amorphous SiO2 with 4.1 F per nm², ligand transfer F* + SiHCl(CH3)2 → H* + SiFCl(CH3)2, which hands H to a top Si atom (originally bonded to 3 O and 1 F), 1.45 nm² cell by transition-state theory on ωB97M-V//r²SCAN+rVV10 (remark: r2SCAN+rVV10 missed its lab check on barriers; one patch of a glass that a learned potential made; the surface is metastable, as it has a lower form) => log10 of the rate in s⁻¹ at which a free site reacts over the barrier with the gas at 1 Torr, 150 °C -17.2, log10 of the rate in s⁻¹ at which a free site reacts over the barrier with the gas at 1 Torr, 250 °C -13.8, log10 of the rate in s⁻¹ at which a free site reacts over the barrier with the gas at 1 Torr, 350 °C -11.5, log10 k_ads→TS (s⁻¹) at 150 °C, adsorbed state as reactant -10.9, log10 k_ads→TS (s⁻¹) at 250 °C, adsorbed state as reactant -6.5, log10 k_ads→TS (s⁻¹) at 350 °C, adsorbed state as reactant -3.6
clean InP(110), reaction N2H4 → NHNH2* + H* (dissociative adsorption), 1.47 nm² cell by transition-state theory on r²SCAN+rVV10 (remark: this method missed its lab check on barriers) => decadic logarithm of the rate per available site in 1/s, from the gas phase over the barrier, at 1 Torr and 400 °C 0.5, log10 k_ads→TS (k in s⁻¹) at 100 °C -6.3, log10 k_ads→TS (k in s⁻¹) at 200 °C -2.5, log10 k_ads→TS (k in s⁻¹) at 300 °C 0.0, log10 k_ads→TS (k in s⁻¹) at 400 °C 1.8
GaN (101̄0) surface, otherwise clean, reaction N2H4(g) + H* → N2H3* + H2(g) (exchange with a surface group; the molecule's H atom bonds to the surface group's H atom, and the rest of the molecule stays on the surface) at a surface Ga atom, 1.32 nm² cell by transition-state theory on ωB97M-V//r²SCAN+rVV10 (remark: not checked against measurements) => decadic logarithm of the rate per available site in 1/s, from the gas phase over the barrier, at 1 Torr and 1100 °C 0.9
4H-polytype SiC(0001) carrying one OH on every surface Si atom, reaction O-H* + InMe3 → O-InMe2* + CH4 (first ligand exchange), 0.98 nm² cell by transition-state theory on HSE06-D3(BJ)//r²SCAN+rVV10 with a CCSD(T) cluster correction (remark: r2SCAN+rVV10 missed its lab check on barriers; on the hexagonally stacked one of this polytype's two terraces) => decadic logarithm of the rate of passage over the barrier (s⁻¹ per empty site) starting from gas at 1 Torr and 100 °C 0.0, decadic logarithm of the rate of passage over the barrier (s⁻¹ per empty site) starting from gas at 1 Torr and 200 °C -0.1, decadic logarithm of the rate of passage over the barrier (s⁻¹ per empty site) starting from gas at 1 Torr and 300 °C -0.2, decadic logarithm of the rate of passage over the barrier (s⁻¹ per empty site) starting from gas at 1 Torr and 400 °C -0.2, log10 surface reaction rate constant (s⁻¹, from the adsorbed state, 100 °C) 4.5, log10 surface reaction rate constant (s⁻¹, from the adsorbed state, 200 °C) 6.1
Si(100)-(2×1), with one H on each dimer atom, etch step H2O2(g) → H2O (near the surface, with no covalent bond to it) + O (on the site's neighbour Si and a further Si), with the surface's Si-Si parted (the first reaction of H2O2 near the Si-Si back bond of (*Si)2(*SiH)SiH; biaxially strained by -2%), 1.14 nm² cell by transition-state theory on r²SCAN+rVV10 (remark: this method missed its lab check on barriers; another bond may react more easily) => log base 10 of the number of barrier crossings per second per open site from the gas at 25 °C and 1 Torr -6.1, log base 10 of the number of barrier crossings per second per open site from the gas at 250 °C and 1 Torr -2.3, log base 10 of the number of barrier crossings per second per open site from the gas at 600 °C and 1 Torr -0.1, log10 of the elementary-step rate constant in s⁻¹ from the adsorbed state at T = 25 °C 0.0, log10 of the elementary-step rate constant in s⁻¹ from the adsorbed state at T = 250 °C 5.3, log10 of the elementary-step rate constant in s⁻¹ from the adsorbed state at T = 600 °C 8.2
Ge(111), with one F on each top Ge atom, etch step Cl2(g) → Cl (on its neighbour Ge) + Cl (on the site's own Ge), with the surface's Ge-Ge (the named bond) parted (the first reaction of Cl2 near the Ge-Ge back bond of (*Ge)2GeF2; once the site has reacted with 1 F2), 1.25 nm² cell by transition-state theory on r²SCAN+rVV10 (remark: this method missed its lab check on barriers; an adsorbed atom starts beneath the surface; another bond may react more easily) => log10 of the rate in s⁻¹ at which a free site reacts over the barrier with the gas at 1 Torr, 25 °C -5.2, log10 of the rate in s⁻¹ at which a free site reacts over the barrier with the gas at 1 Torr, 250 °C -1.9, log10 of the rate in s⁻¹ at which a free site reacts over the barrier with the gas at 1 Torr, 600 °C 0.0, log10 k_ads→TS (s⁻¹) at 25 °C, adsorbed state as reactant 1.0, log10 k_ads→TS (s⁻¹) at 250 °C, adsorbed state as reactant 5.8, log10 k_ads→TS (s⁻¹) at 600 °C, adsorbed state as reactant 8.3
GaAs(110), with one OH on each top Ga and one H on each top As, reaction O-H* + Si2Cl6 → O-Si(SiCl3)Cl2* + HCl (first ligand exchange; SiCl3 = trichlorosilyl), 1.35 nm² cell by transition-state theory on HSE06-D3(BJ)//r²SCAN+rVV10 (remark: r2SCAN+rVV10 missed its lab check on barriers; a lower path may exist) => decadic logarithm of the rate per available site in 1/s, from the gas phase over the barrier, at 1 Torr and 200 °C 4.2, decadic logarithm of the rate per available site in 1/s, from the gas phase over the barrier, at 1 Torr and 300 °C 3.3, decadic logarithm of the rate per available site in 1/s, from the gas phase over the barrier, at 1 Torr and 400 °C 2.7
(2×1) Si₀.₅Ge₀.₅(100) with one hydrogen atom chemisorbed on each atom of the surface dimers, etch step (*Ge)2(*SiH)Ge• + CH3Cl(g) → (*Ge)2(*SiH)GeCl + CH3(g) (the dangling bond taking Cl from CH3Cl), 1.22 nm² cell by transition-state theory on RPBE//r²SCAN+rVV10 (remark: r2SCAN+rVV10 missed its lab check on barriers; one random arrangement of the alloy; semilocal DFT tends to lower or remove radicals' barriers) => log base 10 of the number of barrier crossings per second per open site from the gas at 25 °C and 1 Torr -4.9, log base 10 of the number of barrier crossings per second per open site from the gas at 250 °C and 1 Torr -1.2, log base 10 of the number of barrier crossings per second per open site from the gas at 600 °C and 1 Torr 1.1